{"compound": "low-density a-InGaZnO4 model with ρ = 4.75 g·cm⁻³", "system": "O atom (neighbours Zn at 1.94 Å (which has 4 O), In at 2.03 Å (5 O), In at 2.08 Å (3 O); 3.32 Å from the defect) at interstitial H (charge -1; as H on metal; nearest metals In at 1.7 Å, Zn at 2.8 Å, Ga at 3.6 Å and Ga at 3.8 Å)", "method": "r2SCAN ΔSCF", "remark": "not checked against measurements; a learned potential made the glass; usually not the lowest form at this charge; without the cell's charged background, about 0.2 eV higher per unit of positive charge", "ΔBE(O 1s) relative to the O mean in the defect-free film [eV]": -0.59}
{"compound": "wurtzite AlN", "system": "Si incorporated on the Al sublattice neighboring O incorporated on the N sublattice (Si_Al–O_N), charge 0, atom: O with 3 Al at 1.77 to 1.81 Å, part of the defect", "method": "PBEsol ΔSCF on r2SCAN geometries", "remark": "such values missed their lab check", "ΔEB(O 1s) relative to O_N (q = +1) [eV]": -2.56}
{"compound": "amorphous SiO2 with 4.1 OH per nm²", "system": "O atom (in C7H9O2Si; bonded to H and Si; accepting an H bond from O) of the adsorbed product of the step O-SiPh(OMe)2* + H2O → O-SiPh(OH)(OMe)* + MeOH (earlier: SiPh(OMe)3 binds at O-H and loses OMe as MeOH), coverage 0.69 per nm²", "method": "PBEsol ΔSCF on r2SCAN+rVV10 geometries", "remark": "not checked against measurements; one small patch, and a learned potential made the glass; the surface is metastable, as it has a lower form; the product may have lower forms", "ΔBE(O 1s) vs. gas-phase H2O (reference O bonded to 2 H) [eV]": -0.85}
{"compound": "amorphous In-Ga-Zn oxide (In:Ga:Zn = 3:1:2)", "system": "O atom (neighbours Zn at 1.92 Å (which has 4 O), Zn at 2.08 Å (4 O), In at 2.17 Å (6 O), In at 2.24 Å (5 O); 1.94 Å from the defect) at an O vacancy (charge +2; the missing O was bonded to 2 In and 1 Zn; nearest metals Zn at 2.0 Å, In at 2.3 Å, In at 2.6 Å, Ga at 3.2 Å and Zn at 3.3 Å)", "method": "r2SCAN ΔSCF", "remark": "not checked against measurements; a learned potential made the glass; without the cell's charged background, about 0.2 eV higher per unit of positive charge", "ΔBE(O 1s) relative to the O mean in the defect-free film [eV]": 0.56}